Compound	Symmetry	Case	Functional	Result	measured
L12 Fe3Al	Pm-3m	-	r2SCAN	density 6.70 g/cm³; energy above the lowest-energy combination of other phases 12 meV per atom; atomisation energy per atom 4.58 eV per atom; density of states at the Fermi level 0.38 per eV per atom	Fe3Al (DO3, Fm-3m): density = 6720 kg/m³, or 6.72 g/cm³ (nominal Fe3Al, alloy listed with about 2.5 wt% Cr and 1 wt% Nb)
TlLa3O6	Ia-3	(110) slab	r2SCAN	surface formation energy 0.70 J m-2	-
CsGdRu4Si4	P4/mmm	-	r2SCAN	cell volume per atom 20.8 A^3/atom	-
V5Ru	Cmmm	-	r2SCAN	bulk elastic modulus 223 GPa	-
Ba4Al6O12(O2)	Cmc21	-	DD-r2SCANH with spin-orbit coupling	theoretical bandgap 5.14 eV	-
ThFeB4	Pbam	-	r2SCAN	bulk elastic modulus 198 GPa	-
CoCu7Al6	R-3m	-	r2SCAN	modulus of rigidity (G) 55 GPa; E 146 GPa	-
Zr8GeSi7	Cm	-	r2SCAN	density 5.83 g/cm³; energy above the lowest-energy combination of other phases 3 meV per atom; atomisation energy per atom 6.09 eV per atom; density of states at the Fermi level 0.21 per eV per atom	-